vanadium–tellurium neutral-atom pair in isolation, lowest electronic state found, head-on collision, by centre-of-mass energy; scalar-relativistic Hartree-Fock (remark: not checked against measurements); classical turning point at 1 eV: 2.086 Å; classical turning point at 3 eV: 1.967 Å; classical turning point at 10 eV: 1.730 Å; classical turning point at 30 eV: 1.451 Å; classical turning point at 100 eV: 1.144 Å; classical turning point at 300 eV: 0.870 Å
lithium–palladium neutral-atom pair in isolation, lowest electronic state found, head-on collision, by centre-of-mass energy; scalar-relativistic ωB97M-V (remark: not checked against measurements); classical turning point at 1000 eV: 0.3232 Å; classical turning point at 3000 eV: 0.1904 Å
sulfur–chromium neutral-atom pair in isolation, lowest electronic state found, head-on collision, by centre-of-mass energy; scalar-relativistic ωB97M-V (remark: not checked against measurements); classical turning point at 1000 eV: 0.4632 Å; classical turning point at 3000 eV: 0.305 Å
an isolated pair of neutral Ga atoms, lowest electronic state found, head-on collision, by centre-of-mass energy; scalar-relativistic LDA (remark: not checked against measurements); classical turning point at 1 eV: 1.772 Å; classical turning point at 3 eV: 1.667 Å; classical turning point at 10 eV: 1.474 Å; classical turning point at 30 eV: 1.249 Å; classical turning point at 100 eV: 1.001 Å; classical turning point at 300 eV: 0.792 Å
yttrium–lutetium neutral-atom pair in isolation, lowest electronic state found, head-on collision, by centre-of-mass energy; scalar-relativistic CCSD(T) (remark: not checked against measurements; less sure, as one determinant describes the pair poorly); classical turning point at 3000 eV: 0.511 Å
platinum–gold neutral-atom pair in isolation, lowest electronic state found, head-on collision, by centre-of-mass energy; scalar-relativistic LDA (remark: not checked against measurements); classical turning point at 300 eV: 1.027 Å; classical turning point at 1000 eV: 0.786 Å; classical turning point at 3000 eV: 0.593 Å
nitrogen–lead neutral-atom pair in isolation, lowest electronic state found, head-on collision, by centre-of-mass energy; scalar-relativistic CCSD(T) (remark: not checked against measurements); classical turning point at 1000 eV: 0.4874 Å; classical turning point at 3000 eV: 0.325 Å
potassium–tungsten neutral-atom pair in isolation, lowest electronic state found, head-on collision, by centre-of-mass energy; scalar-relativistic CCSD(T) (remark: not checked against measurements; lacks spin-orbit coupling, which matters here); classical turning point at 3 eV: 1.972 Å; classical turning point at 10 eV: 1.666 Å; classical turning point at 30 eV: 1.386 Å; classical turning point at 100 eV: 1.085 Å
tellurium–osmium neutral-atom pair in isolation, lowest electronic state found, head-on collision, by centre-of-mass energy; scalar-relativistic Hartree-Fock (remark: not checked against measurements); classical turning point at 300 eV: 1.015 Å; classical turning point at 1000 eV: 0.758 Å; classical turning point at 3000 eV: 0.558 Å
nitrogen–platinum neutral-atom pair in isolation, lowest electronic state found, head-on collision, by centre-of-mass energy; scalar-relativistic Hartree-Fock (remark: not checked against measurements); classical turning point at 300 eV: 0.672 Å; classical turning point at 1000 eV: 0.4707 Å; classical turning point at 3000 eV: 0.3166 Å
carbon–sodium neutral-atom pair in isolation, lowest electronic state found, head-on collision, by centre-of-mass energy; scalar-relativistic r2SCAN (remark: not checked against measurements); classical turning point at 1 eV: 1.569 Å; classical turning point at 3 eV: 1.455 Å; classical turning point at 10 eV: 1.177 Å; classical turning point at 30 eV: 0.875 Å; classical turning point at 100 eV: 0.620 Å; classical turning point at 300 eV: 0.4345 Å
rubidium–cadmium neutral-atom pair in isolation, lowest electronic state found, head-on collision, by centre-of-mass energy; scalar-relativistic ωB97M-V (remark: not checked against measurements); classical turning point at 1 eV: 2.708 Å; classical turning point at 3 eV: 2.292 Å; classical turning point at 10 eV: 1.844 Å; classical turning point at 30 eV: 1.503 Å; classical turning point at 100 eV: 1.177 Å; classical turning point at 300 eV: 0.923 Å
an isolated pair of neutral S and Sb atoms, lowest electronic state found, head-on collision, by centre-of-mass energy; scalar-relativistic CCSD(T) (remark: not checked against measurements); classical turning point at 1 eV: 1.780 Å; classical turning point at 3 eV: 1.714 Å; classical turning point at 10 eV: 1.573 Å; classical turning point at 30 eV: 1.367 Å; classical turning point at 100 eV: 1.076 Å; classical turning point at 300 eV: 0.817 Å
bromine–tellurium neutral-atom pair in isolation, lowest electronic state found, head-on collision, by centre-of-mass energy; scalar-relativistic ωB97M-V (remark: not checked against measurements); classical turning point at 1 eV: 1.974 Å; classical turning point at 3 eV: 1.890 Å; classical turning point at 10 eV: 1.717 Å; classical turning point at 30 eV: 1.492 Å; classical turning point at 100 eV: 1.195 Å; classical turning point at 300 eV: 0.930 Å
molybdenum–platinum neutral-atom pair in isolation, lowest electronic state found, head-on collision, by centre-of-mass energy; scalar-relativistic CCSD(T) (remark: not checked against measurements); classical turning point at 300 eV: 0.959 Å; classical turning point at 1000 eV: 0.728 Å; classical turning point at 3000 eV: 0.533 Å
arsenic–strontium neutral-atom pair in isolation, lowest electronic state found, head-on collision, by centre-of-mass energy; scalar-relativistic LDA (remark: not checked against measurements); classical turning point at 1000 eV: 0.616 Å; classical turning point at 3000 eV: 0.433 Å
lithium–tungsten neutral-atom pair in isolation, lowest electronic state found, head-on collision, by centre-of-mass energy; scalar-relativistic MP2 (remark: not checked against measurements); classical turning point at 300 eV: 0.532 Å; classical turning point at 1000 eV: 0.3483 Å; classical turning point at 3000 eV: 0.2189 Å
tellurium–lanthanum neutral-atom pair in isolation, lowest electronic state found, head-on collision, by centre-of-mass energy; scalar-relativistic Hartree-Fock (remark: not checked against measurements); classical turning point at 1 eV: 2.252 Å; classical turning point at 3 eV: 2.162 Å; classical turning point at 10 eV: 1.964 Å; classical turning point at 30 eV: 1.692 Å; classical turning point at 100 eV: 1.340 Å; classical turning point at 300 eV: 1.032 Å
nitrogen–aluminum neutral-atom pair in isolation, lowest electronic state found, head-on collision, by centre-of-mass energy; scalar-relativistic CCSD(T) (remark: not checked against measurements); classical turning point at 1 eV: 1.359 Å; classical turning point at 3 eV: 1.287 Å; classical turning point at 10 eV: 1.145 Å; classical turning point at 30 eV: 0.949 Å; classical turning point at 100 eV: 0.675 Å; classical turning point at 300 eV: 0.4728 Å
an isolated pair of neutral Li and Bi atoms, lowest electronic state found, head-on collision, by centre-of-mass energy; scalar-relativistic LDA (remark: not checked against measurements); classical turning point at 300 eV: 0.571 Å; classical turning point at 1000 eV: 0.3691 Å; classical turning point at 3000 eV: 0.2299 Å
oxygen–copper neutral-atom pair in isolation, lowest electronic state found, head-on collision, by centre-of-mass energy; scalar-relativistic ωB97M-V (remark: not checked against measurements); classical turning point at 1 eV: 1.320 Å; classical turning point at 3 eV: 1.262 Å; classical turning point at 10 eV: 1.140 Å; classical turning point at 30 eV: 0.973 Å; classical turning point at 100 eV: 0.751 Å; classical turning point at 300 eV: 0.559 Å
an isolated pair of neutral O and Lu atoms, lowest electronic state found, head-on collision, by centre-of-mass energy; scalar-relativistic MP2 (remark: not checked against measurements); classical turning point at 1000 eV: 0.4707 Å; classical turning point at 3000 eV: 0.3205 Å
scandium–xenon neutral-atom pair in isolation, lowest electronic state found, head-on collision, by centre-of-mass energy; scalar-relativistic Hartree-Fock (remark: not checked against measurements); classical turning point at 1 eV: 2.845 Å; classical turning point at 3 eV: 2.357 Å; classical turning point at 10 eV: 1.932 Å; classical turning point at 30 eV: 1.571 Å; classical turning point at 100 eV: 1.189 Å; classical turning point at 300 eV: 0.889 Å
hydrogen–tantalum neutral-atom pair in isolation, lowest electronic state found, head-on collision, by centre-of-mass energy; scalar-relativistic PBE0 (remark: not checked against measurements); classical turning point at 300 eV: 0.3666 Å; classical turning point at 1000 eV: 0.2216 Å; classical turning point at 3000 eV: 0.128 Å